First-principles data

crystal, system, method, Seebeck coefficient at 900 K and an electron concentration of 10²⁰ cm⁻³ with a scattering rate proportional to the density of states [μV/K], Seebeck coefficient at 900 K and a hole concentration of 10²⁰ cm⁻³ (scattering rate proportional to the DOS) [μV/K]
orthorhombic Sr2Si, "temperature: 900, bands: hse06, doping: 20", "Boltzmann transport with scattering in proportion to the density of states (r2SCAN's bands fitted to HSE06's, with spin-orbit coupling)", -71, 240